Calculated properties

When Mg5O4Te [#63] is calculated with r2SCAN meta-GGA, the compression modulus is 40 GPa.
We ran r2SCAN+rVV10 on ordered ZrTe0.5S1.5 [#164] and found that its compression modulus is 32 GPa.
We ran r2SCAN meta-GGA on Ti5Hg2Al4 [#139] and found that its G-modulus is 47 GPa and its Young's modulus is 122 GPa.
We ran r2SCAN meta-GGA on KNa11Rh6F36 [P3] and found that its density is 3.76 g/cm3, its energy above the convex hull of competing phases is 29 meV/atom and its E_coh is 3.78 eV per atom.
We ran r2SCAN meta-GGA on LiMo2N3 [#182] and found that its formation energy per atom is -0.79 eV per atom.
We ran r2SCAN+rVV10 on TlY(C2O4)2·4H2O [#88] and found that its magnetic moment is 0.00 Bohr magnetons per atom.
When the (10-14) facet of Ti4V2O9 [#165] is calculated with r2SCAN meta-GGA, the specific surface energy is 1.50 J/m².
When the (101) facet of zirconium silicon selenide [#62] is calculated with r2SCAN meta-GGA (remark: on (101), with the saddle 0.11 eV below the gas), the r²SCAN barrier height E_b for dissociative chemisorption of gaseous H2 is 0 eV.
When CuMg2AlTe4 [#82] is calculated with HSE06+D3, the calculated bandgap is 2.73 eV.
We ran r2SCAN meta-GGA on LiSr2Nd6Al3O16 [#123] and found that its formation energy per atom is -3.40 eV per atom.
We ran r2SCAN meta-GGA on the (110) facet of Y3W2SbO12 [#7] and found that its specific surface energy is 0.97 J/m².
When germanium arsenide [#12] is calculated with r2SCAN meta-GGA, the density is 4.91 g/cm3, the energy above the convex hull of competing phases is -13 meV/atom and the E_coh is 3.44 eV per atom. In experiments on it, the density is 5.37 g/cm³ (SiAs type, directly measured density).